| Crystal | Symmetry | Theory | Result |
|---|---|---|---|
| GaCu3Au3 | P63/m | PET-OMat-S (machine-learned potential) | G_Hill 20.92 GPa; VRH-averaged elastic modulus E 59.55 GPa; second-order elastic constant C11 159.2 GPa; second-order elastic constant C12 123.3 GPa; second-order elastic constant C13 103.3 GPa; second-order elastic constant C33 181.7 GPa |
| Ru3FeY2As2P2 | C2 | MACE-MPA-0 (machine-learned potential) | G_Hill 59.80 GPa; VRH-averaged elastic modulus E 156.4 GPa; maximum phonon frequency at Γ (simulation cell) 374.8 cm-1; energy of mixing ΔE_mix (reference states: YRu2AsP and YFe2AsP, both in space group I4mm) 8.160 meV/atom; Poisson's ratio (Voigt–Reuss–Hill average) 0.307; polycrystalline longitudinal elastic wave velocity v_l 5.310 km/s |
| Co3Pt3Cu | R3m | PET-OMat-S (machine-learned potential) | G_Hill 86.40 GPa; VRH-averaged elastic modulus E 225.1 GPa; second-order elastic constant C11 353.7 GPa; second-order elastic constant C12 141.1 GPa; second-order elastic constant C13 106.2 GPa; second-order elastic constant C33 304.2 GPa |
| AlNiCu2Te4 | I-42m | PET-OMat-S (machine-learned potential) | G_Hill 7.84 GPa; VRH-averaged elastic modulus E 22.45 GPa; second-order elastic constant C11 60.73 GPa; second-order elastic constant C12 52.51 GPa; second-order elastic constant C13 50.49 GPa; second-order elastic constant C33 61.62 GPa |